DFT results

Compound, Space group, System, Functional, Remark, Result
orthorhombic Rb2PtAs2, Cmcm, -, r2SCAN+rVV10, -, V/N 29.9 Å³ per atom
trigonal Eu2SF2, P-3m1, -, r2SCAN, the magnetic order is undecided, maximum magnetic moment on an individual atom 6.72 μ_B; magnetic polarization J 1.63 T; energetic preference for ferromagnetism over the lowest-lying alternative ordering 0.0 meV per magnetic atom
"GaAs with Be impurities at 10^18.45 cm⁻³, grown at 830 °C under conditions corresponding to 0.33 on a scale from anion-poor (0) to anion-rich (1)", -, -, HSE (33% exact exchange) defect energies in mass action, "in holes, at the solubility limit", log10 doping limit (cm⁻³) 19.63
tetragonal Rb2CdSiO4, I-4, -, HSE06, -, calculated bandgap energy 4.38 eV
KNa2BaH5, C2, -, HSE06, -, calculated direct band gap 4.37 eV
unstrained W–20Mo–10Re, -, -, VASP (PBE) with the Peierls-Nabarro model, -, modulus of elasticity in shear 158 GPa; shear modulus ½(C_11 − C_12) 166 GPa; Peierls stress 3.19 GPa
hexagonal LaPt3B2, P6/mmm, -, r2SCAN, -, maximum magnetic moment on an individual atom 0.13 μ_B; magnetic polarization J 0.04 T; unsigned degree of spin polarisation at E_F 13 %; energetic preference for ferromagnetism over the lowest-lying alternative ordering 20 meV per magnetic atom
defect chalcopyrite HgGa2Se4, I-4, (100) surface, r2SCAN+rVV10, -, ionization energy (IE) calculated with a semilocal XC functional 6.45 eV; electron affinity (semilocal DFT) 5.15 eV
CdBeSiSe4, I-4, -, r2SCAN+rVV10, -, V/N 23.2 Å³ per atom
monoclinic Cs2ZnO2, P21/c, -, HSE06, -, calculated direct band gap 3.36 eV
rhombohedral PtGaSi, R-3m, -, r2SCAN, -, density 9.77 g/cm^3; E_hull (compound itself excluded from the hull) -5 meV atom⁻¹; crystal binding energy relative to isolated atoms 4.96 eV/atom; D(E_F) 0.34 per eV per atom
V-phase Ti4Ni4Si7, -, -, r2SCAN, -, net spin moment 0.00 Bohr magnetons per atom